{"compound": "Re2AlB2", "space_group": "Cmmm", "system": "gap: HSE06", "method": "an index that was given by hand", "remark": "with an index that was given by hand", "mask ΔBF between two pitches [nm]": 5.1, "layer thickness d (OD = 3, λ = 193 nm) [nm]": 48, "dense L/S contrast of the mask [%]": 96.3, "film RI at 193 nm": 2.22, "imaginary part of the film's refractive index at 193 nm": 2.15}
{"compound": "HgSn6(001) surface", "space_group": "Cmcm", "method": "r2SCAN+rVV10", "valence band maximum below the vacuum level [eV]": 4.40}
{"compound": "Al2Ta6O11", "space_group": "P-3m1", "method": "r2SCAN meta-GGA", "bulk modulus B [GPa]": 225}
{"compound": "CaNiGa3", "space_group": "Pm-3m", "method": "r2SCAN meta-GGA", "magnetization M [Bohr magnetons per atom]": 0.00}
{"compound": "Li5MgZnAs3", "space_group": "Cm", "method": "r2SCAN meta-GGA", "atomic volume [Å³/atom]": 16.8}
{"compound": "BeSe", "space_group": "P63mc", "method": "HSE06 hybrid DFT", "heat of formation [eV atom⁻¹]": -0.94}
{"compound": "Mg2CdV2O8", "space_group": "P21/c", "method": "r2SCAN meta-GGA", "G-modulus [GPa]": 28, "Young's modulus of elasticity [GPa]": 72}
{"compound": "CaBi2O4", "space_group": "P-1", "method": "r2SCAN meta-GGA", "magnetization M [Bohr magnetons per atom]": 0.00}